First-principles data

B4 ZnO, silicon-for-zinc substitution, optimal growth conditions for doping, Si at -2.73 eV and Zn at 0 eV on a chemical-potential scale where the pure elements are 0 by r2SCAN with HSE06 band edges (remark: not checked against measurements) → formation energy in the +2 charge state with the Fermi level at the valence band maximum -4.17 eV, formation energy with the Fermi level at midgap -1.62 eV
supported Ni_6 cluster on hydroxylated α-Al2O3(0001) at a bridging-OH density of 15.3 nm⁻², lowest in energy among the heaped or upright isomers by r2SCAN+rVV10 → shortest Ni-Ni distance in the cluster 2.24 Å, shortest distance to a surface O atom 2.00 Å, total Bader charge of the cluster 0.05 e, total Hirshfeld spin moment of the cluster 5.9 μB, E_adh (vs. isolated cluster at its as-adsorbed geometry, positive if bound) 2.70 eV
ring cleavage of surface-bound cyclo[CCCH(O)CHCHCH] to give the open-chain species CHCHCHCCCHO* on Ir(211) by harmonic transition-state theory on RPBE//rev-vdW-DF2 → log₁₀ of the forward rate constant kf (s⁻¹) at 200 °C 5.0, log₁₀ of the forward rate constant kf (s⁻¹) at 300 °C 6.5, log₁₀ of the forward rate constant kf (s⁻¹) at 400 °C 7.5, log10 kb(300 °C) in s⁻¹, backward reaction -0.3
4H-SiC (P6_3mc), carbon divacancy (V_C–V_C), at the h site of C and the k site of C, spin moment 1 μB in charge state +3 and 0 μB in charge state +2 by r2SCAN (remark: the pair isn't bound at some charges; one vibration describes it poorly; such values missed their lab check) → Huang-Rhys parameter for charge state +3, from the relaxed geometry of charge state +2 23, 1D effective phonon energy ħΩ, charge +3, +3/+2 CCD 23 meV, Huang-Rhys parameter for charge state +2, from the relaxed geometry of charge state +3 12, 1D effective phonon energy ħΩ, charge +2, +3/+2 CCD 41 meV
ZnGaInO4 (P2/m), indium–oxygen divacancy (V_In–V_O), ordered cations, In-site coordination 6 O (2.19 Å mean) and O-site coordination 3 In + 1 Zn (2.12 Å mean), magnetic moment 2 μB at charge +1 and 1 μB at charge 0 by HSE06 (remark: one charge is never the lowest (negative U)) → mass-weighted lattice relaxation ΔQ between the +1 and 0 charge states 3.53 amu^½ Å, largest atom displacement on changing charge state, +1/0 0.20 Å
β-Ga2O3 (C2/m), chlorine-nitrogen pair (Cl_O–N_O), charge 0, on the O site with 3 Ga at 1.84 to 1.94 Å and the O site with 4 Ga at 1.87 to 2.07 Å, atom: Ga with 4 O at 1.94 to 2.06 Å, 1 N at 1.96 Å and 1 Cl at 2.44 Å, 2.0 Å from the defect by PBEsol ΔSCF on r2SCAN geometries (remark: such values missed their lab check, which had only other elements) → Ga 2p core-level shift relative to the same site in the perfect crystal -0.11 eV, Ga 2p core-level shift with respect to the site-averaged pristine bulk value -0.18 eV
amorphous HfO2 with 6.7 OH per 100 Å² of surface, methoxo(methyl)bis(methylcyclopentadienyl)hafnium adsorbed on a full inhibitor layer of aniline (bound by aniline + OH* → C6H6N* + H2O; 4.2 per nm²), A = 1.19 nm² per cell by optB88-vdW//r2SCAN+rVV10 (remark: not checked against measurements; one patch of a glass that a learned potential made) → ΔE_ads for the molecularly adsorbed state (negative = stable) -1.01 eV
RhBi2 (P-1), r2SCAN structure, axes a < b < c by r2SCAN (remark: without dispersion, so weakly bound layers or chains may lie too far apart) → resistivity scaling figure of merit ρλ (constant-λ approximation, from orientation-averaged σ) 75.3 ×10⁻¹⁶ Ω m²